Computed values

HSE06 on r2SCAN geometries predicts that an O atom (bonded to 3 In and 1 Ga; 2.43 Å from the defect) at an O vacancy (charge 0; the missing O was bonded to 3 In and 1 Ga; nearest metals In at 1.5 Å, Ga at 1.8 Å, In at 2.6 Å, In at 2.7 Å and Ga at 3.2 Å) in InGaZnO4 (amorphous, low density, 5.53 g/cm³) (remark: such values missed their lab check; a learned potential made the glass; includes a lasting rearrangement of the glass) has a quadrupole coupling C_Q of ¹⁷O of 2.44 MHz.